Calculated properties

At the EV93 level, Sr₃Sc₂O₆ (space group I4/mmm) (applied [100]–[001] shear of +6.75%) shows a mean electron mass of 1.47 m_e.

Measurements on unstrained WO3 (P21/c) find an electron mass of 0.9 m_e (298 K, approximate value). According to r2SCAN meta-GGA, h-tungsten trioxide (space group P6/mmm) (applied [11̄00]–[0001] shear of +2.25%) has a mean electron mass of 0.28 m_e.

According to mTASK, scheelite-type lutetium orthovanadate (space group I4₁/a) has a mean electron mass of 2.39 m_e.

At the DFT-LDA level, Mg₃Hg₂Se₅ (space group I4̄m2) shows a mean electron mass of 0.09 m_e.

According to rev-vdW-DF2, CuGaCl4 (space group P-1) has a mean electron mass of 0.45 m_e.

According to rVV10, C6Al2Cl10N2S4 (space group P-1) (at 1.5 GPa) (remark: doubtful) has a mean electron mass of 1.72 m_e.

According to MS-B86bl, NaCaIrH₆ (space group P4/nmm) (biaxially strained by +1.6% in the (001) plane) has a mean electron mass of 0.58 m_e.

According to vdW-DF2, C₆H₂B₂Cl₂O₄ (space group P1̄) (under 6 GPa) has a mean electron mass of 1.38 m_e.

According to DFT-LDA, S₂As₂O₉ (space group P2₁/c) (under 2 GPa) (remark: doubtful: the result may have an error that comes from the set-up or the analysis) has a mean electron mass of 1.65 m_e.

At the v2-sregTM level, ZnAs2Te (space group R3m) (+1% biaxial strain in the (0001) plane) (remark: doubtful) shows a mean electron mass of 0.17 m_e.

At the rVV10 level, C₄H₆N₆Se₃ (space group C2/c) (remark: doubtful) shows a mean electron mass of 6.44 m_e.

At the mBEEF level, Cd₄HgS₄Te (space group Cm) shows a mean electron mass of 0.12 m_e.

At the mTASK level, Pb2Hg2SSe3 (space group P3m1) shows a mean electron mass of 0.22 m_e.

At the r2SCAN meta-GGA level, Cd₃Zn₃S₂Se₄ (space group Pm) (biaxially strained by +1.6% in the (001) plane) shows a mean electron mass of 0.12 m_e.

According to DFT (PBEsol), Rb₂GeSe₂O₈ (space group R3̄m) has a mean electron mass of 0.55 m_e.

At the r2SCAN meta-GGA level, TlNaBi2Ti4O12 (space group Amm2) (remark: doubtful) shows a mean electron mass of 0.72 m_e.